Computed values

Within HSE06 with spin–orbit coupling, holes in MgCdSe2 [P-4m2] is found to have a thermoelectric power at 900 K and a carrier density of 1e+18 cm⁻³ of 719 uV/K, a thermoelectric power at 900 K and a carrier density of 1e+19 cm⁻³ of 521 uV/K, a thermoelectric power at 900 K and a carrier density of 1e+20 cm⁻³ of 327 uV/K and a thermoelectric power at 900 K and a carrier density of 1e+21 cm⁻³ of 158 uV/K.

Within r2SCAN+U, Mn₄NiO₈ [C2/m] (T/K = 600) is found to have a cubic anharmonic force as a percentage of the harmonic force at classical thermal displacements of 19, a percentage share of four-phonon interactions in the scattering of heat-conducting phonons of 11 and a percentage contribution of tunneling to thermal conductivity of 9.

La₂SiO₅ [C2/c] (T/K = 300) was studied in r²SCAN, where its upper cut-off frequency enclosing 50% of the integrated spectral thermal conductivity κ(ω) for 100 nm grains equals 44 cm^-1 and its upper cut-off frequency enclosing 90% of the integrated spectral thermal conductivity κ(ω) for 100 nm grains equals 319 cm^-1.

Within r2SCAN+U, SnNiTeO₆ [P3̄1c] is found to have a calculated band gap of 1.39 eV.